Rh (elemental rhodium) (Fm-3m, no. 225), Rh_i defect, in an interstitial hole (non-split), lowest formation energy among the sites found by RPBE + dilute-defect thermodynamics with r²SCAN vibrations (remark: not checked against measurements) => log10 of the equilibrium defect site fraction at 400 °C (per lattice site) -36.0
Li-Rh-Sn compound LiRhSn4 (I4/mcm, no. 140), r2SCAN-relaxed structure by HSE06 + Boltzmann transport with a constant relaxation time (remark: the same calculation in r2SCAN missed its lab check on Hall coefficients for a constant mean free path; a component's sign depends on the scattering that is assumed; may not be converged; so anisotropic that a polycrystal's value can lie far from the mean) => ordinary R_H at 295 K (H ∥ a, low-field limit, negative if electron-like) 0.489 ×10⁻¹⁰ m³/C, ordinary part of the weak-field Hall coefficient at 295 K for H//c (R_H < 0 if electron-like) 3.58 ×10⁻¹⁰ m³/C, ordinary Hall coefficient R_0 in the weak-field limit at 295 K, averaged over directions (negative for electron-like carriers) 1.52 ×10⁻¹⁰ m³/C
thermal ALD cycle TiBr4 → Al(N(CH3)2)3 → H2 for Al3Ti on the Al-terminated (110) face of Al3Ti, doses: 10 Pa for 2 s then 100 Pa for 10 s then 100 Pa for 10 s, with 5 s purges by a mean-field microkinetic model on RPBE//rev-vdW-DF2 (worse than guessing on published processes) (remark: this model missed its lab check; saturation is unsure, as dense layers rebuild the surface; etching; that may be false, as this functional puts deposition too far uphill; the amount may depend on the film's assumed reach) => net Al atom uptake per ALD cycle at 300 °C -11 atoms/nm², net Ti atom uptake per ALD cycle at 300 °C -3.8 atoms/nm², net Al atom uptake per ALD cycle at 400 °C -11 atoms/nm², net Ti atom uptake per ALD cycle at 400 °C -3.7 atoms/nm²
the gas-phase dissociative ionization e⁻ + TaO(OH) → Ta(OH)⁺ + O + 2 e⁻ by PBE0-D3(BJ)//ωB97X-D3(BJ) (remark: not checked against measurements; a ground state's spin is unsure) => 0 K thermochemical limit for the reaction 14.76 eV